Simulation summary

Q: What does HSE06 on r²SCAN geometries give for an extra Cu atom in amorphous InGaZnO4 (charge +2, mean over cells) (remark: not checked against measurements; a learned potential made the glass; a saddle is unconfirmed)?
A: The barrier to migrate 10 Å from its lowest site is 2.28 eV.

Q: What does HSE06 on r²SCAN geometries give for Cu interstitial in a-SiO₂ (charge 0, mean over cells) (remark: not checked against measurements; a learned potential made the glass)?
A: The barrier to migrate 10 Å from its lowest site is 0.51 eV.

Q: What does HSE06 on r²SCAN geometries give for an added molybdenum atom in amorphous SiO₂ with OH/Si = 1/6 (charge +1, mean over cells) (remark: not checked against measurements; the glass is a bond-switching model; a lower path may be missing; a saddle is unconfirmed)?
A: The barrier to migrate 10 Å from its lowest site is 3.35 eV.

Q: What does r²SCAN+rVV10 on r²SCAN geometries give for an extra Li atom in hydrogenated amorphous silicon nitride (SiN:H) with 20% H (charge 0, mean over cells) (remark: not checked against measurements; the glass is a bond-switching model; charge or spin leaves the guest in some cells; the guest binds to a flaw of the glass in some cells)?
A: The barrier to migrate 10 Å from its lowest site is 1.16 eV.

Task: estimate the DD-PBE0 on r²SCAN geometries result for interstitial Be in a-SiCN:H with 39 at.% H (charge 0, mean over cells) (remark: not checked against measurements; the glass is a bond-switching model; a lower path may be missing).
Answer: barrier to migrate 10 Å from its lowest site 3.82 eV

Task: estimate the r²SCAN result for an extra Pb atom in amorphous InGaZnO4 (charge +2, mean over cells) (remark: not checked against measurements; a learned potential made the glass; a lower path may be missing).
Answer: barrier to migrate 10 Å from its lowest site 2.91 eV

Q: What does HSE06 on r²SCAN geometries give for an additional molybdenum atom in an a-C:H matrix with 36 atomic percent hydrogen (charge 0, mean over cells) (remark: not checked against measurements; the glass is a bond-switching model; an electronic state is unsure; a lower path may be missing)?
A: The barrier to migrate 10 Å from its lowest site is 4.52 eV.

Q: What does DD-PBE0 on r²SCAN geometries give for an extra K atom in hydrogenated amorphous silicon carbide (SiC:H) with 42% H (charge +1, mean over cells) (remark: not checked against measurements; the glass is a bond-switching model)?
A: The barrier to migrate 10 Å from its lowest site is 1.64 eV.

Q: What does DD-PBE0 on r²SCAN geometries give for iridium interstitial in methylated silica glass (SiCOH) with two methyls per three silicon atoms (charge +1, mean over cells) (remark: not checked against measurements; the glass is a bond-switching model; a saddle is unconfirmed; a lower path may be missing)?
A: The barrier to migrate 10 Å from its lowest site is 3.03 eV.

Task: estimate the r²SCAN+rVV10 on r²SCAN geometries result for Y interstitial in a-SiO₂ (charge +1, mean over cells) (remark: the same calculation in r2SCAN missed its lab check; a learned potential made the glass; a lower path may be missing).
Answer: barrier to migrate 10 Å from its lowest site 3.42 eV

Task: estimate the r²SCAN+rVV10 on r²SCAN geometries result for an additional copper atom in an a-C:H matrix with 36 atomic percent hydrogen (charge 0, mean over cells) (remark: not checked against measurements; the glass is a bond-switching model).
Answer: barrier to migrate 10 Å from its lowest site 1.92 eV

Q: What does r²SCAN give for an interstitial K atom in borosilicate glass with a B:Si ratio of 4:15 (charge +1, mean over cells) (remark: not checked against measurements; the glass is a bond-switching model; a lower path may be missing)?
A: The barrier to migrate 10 Å from its lowest site is 0.84 eV.

Task: estimate the r²SCAN+rVV10 on r²SCAN geometries result for an added lanthanum atom in amorphous SiO₂ with OH/Si = 1/6 (charge +1, mean over cells) (remark: not checked against measurements; the glass is a bond-switching model; a saddle is unconfirmed; a lower path may be missing).
Answer: barrier to migrate 10 Å from its lowest site 5.28 eV

Task: estimate the PBEsol on r²SCAN geometries result for Sn interstitial in a-InGaZnO₄ (charge +4, mean over cells) (remark: not checked against measurements; a learned potential made the glass; a lower path may be missing).
Answer: barrier to migrate 10 Å from its lowest site 3.50 eV

Q: What does HSE06 on r²SCAN geometries give for Bi interstitial in a-Si₃N₄ (charge +1, mean over cells) (remark: not checked against measurements; a learned potential made the glass; the guest binds to a flaw of the glass in some cells; a lower path may be missing)?
A: The barrier to migrate 10 Å from its lowest site is 5.49 eV.

Q: What does HSE06 on r²SCAN geometries give for an extra Na atom in amorphous SiO2 (charge +1, mean over cells) (remark: the same calculation in r2SCAN missed its lab check; a learned potential made the glass)?
A: The barrier to migrate 10 Å from its lowest site is 0.43 eV.

Q: What does r²SCAN+rVV10 on r²SCAN geometries give for Pb interstitial in a-Si₃N₄ (charge 0, mean over cells) (remark: not checked against measurements; a learned potential made the glass; the guest binds to a flaw of the glass in some cells; a lower path may be missing)?
A: The barrier to migrate 10 Å from its lowest site is 7.09 eV.

Task: estimate the r²SCAN result for an extra Na atom in densified amorphous SiO₂ (charge +1, mean over cells) (remark: not checked against measurements; the glass is a bond-switching model).
Answer: barrier to migrate 10 Å from its lowest site 0.95 eV

Task: estimate the r²SCAN+rVV10 on r²SCAN geometries result for an interstitial Li atom in borosilicate glass with a B:Si ratio of 4:15 (charge 0, mean over cells) (remark: not checked against measurements; the glass is a bond-switching model; charge or spin leaves the guest in some cells; a lower path may be missing).
Answer: barrier to migrate 10 Å from its lowest site 1.07 eV

Task: estimate the DD-PBE0 on r²SCAN geometries result for interstitial Ba in a-SiCN:H with 39 at.% H (charge 0, mean over cells) (remark: not checked against measurements; the glass is a bond-switching model).
Answer: barrier to migrate 10 Å from its lowest site 2.49 eV

Task: estimate the DD-PBE0 on r²SCAN geometries result for ruthenium interstitial in methylated silica glass (SiCOH) with two methyls per three silicon atoms (charge +1, mean over cells) (remark: not checked against measurements; the glass is a bond-switching model).
Answer: barrier to migrate 10 Å from its lowest site 0.67 eV

Task: estimate the r²SCAN+rVV10 on r²SCAN geometries result for a single Li impurity in hydrogenated a-SiC with 42% H (charge +1, mean over cells) (remark: not checked against measurements; the glass is a bond-switching model).
Answer: barrier to migrate 10 Å from its lowest site 0.58 eV

Q: What does PBEsol on r²SCAN geometries give for Cu interstitial in a-Ta₂O₅ (charge +1, mean over cells) (remark: not checked against measurements; a learned potential made the glass)?
A: The barrier to migrate 10 Å from its lowest site is 0.85 eV.

Task: estimate the HSE06 on r²SCAN geometries result for In interstitial in a-Si₂N₂O (charge +1, mean over cells) (remark: not checked against measurements; a learned potential made the glass; a lower path may be missing).
Answer: barrier to migrate 10 Å from its lowest site 4.42 eV

Task: estimate the PBEsol on r²SCAN geometries result for one Li interstitial in FSG (SiOF) with 7% F (charge +1, mean over cells) (remark: not checked against measurements; the glass is a bond-switching model).
Answer: barrier to migrate 10 Å from its lowest site 0.62 eV

Q: What does r²SCAN+rVV10 on r²SCAN geometries give for a-SiOₓ, x = 1.5, with a single Mo interstitial (charge +1, mean over cells) (remark: not checked against measurements; the glass is a bond-switching model; an electronic state is unsure; a saddle is unconfirmed)?
A: The barrier to migrate 10 Å from its lowest site is 1.97 eV.

Task: estimate the DD-PBE0 on r²SCAN geometries result for Al interstitial in a-LaAlO₃ (charge +3, mean over cells) (remark: not checked against measurements; a learned potential made the glass; a lower path may be missing).
Answer: barrier to migrate 10 Å from its lowest site 3.71 eV

Q: What does r²SCAN+rVV10 on r²SCAN geometries give for Mg dissolved interstitially in a-Si:H with 10% H (charge 0, mean over cells) (remark: not checked against measurements; a learned potential made the glass; a saddle is unconfirmed; charge or spin leaves the guest in some cells; may be too low, as a lower state was found)?
A: The barrier to migrate 10 Å from its lowest site is 2.09 eV.

Q: What does r²SCAN give for an added Ni atom in a-SiN:H (H content 20 at.%) (charge 0, mean over cells) (remark: not checked against measurements; the glass is a bond-switching model)?
A: The barrier to migrate 10 Å from its lowest site is 2.18 eV.

Task: estimate the HSE06 on r²SCAN geometries result for K interstitial in a-CaMgSi₂O₆ (charge 0, mean over cells) (remark: not checked against measurements; a learned potential made the glass; charge or spin leaves the guest in some cells; an electronic state is unsure).
Answer: barrier to migrate 10 Å from its lowest site 2.32 eV

Task: estimate the r²SCAN result for an extra Cu atom in organosilicate glass (SiCOH) with two methyl groups to three Si (charge 0, mean over cells) (remark: not checked against measurements; the glass is a bond-switching model; charge or spin leaves the guest in some cells; a lower path may be missing).
Answer: barrier to migrate 10 Å from its lowest site 1.20 eV

Task: estimate the HSE06 on r²SCAN geometries result for Al interstitial in a-Ta₃N₅ (charge +3, mean over cells) (remark: not checked against measurements; a learned potential made the glass; a lower path may be missing).
Answer: barrier to migrate 10 Å from its lowest site 3.07 eV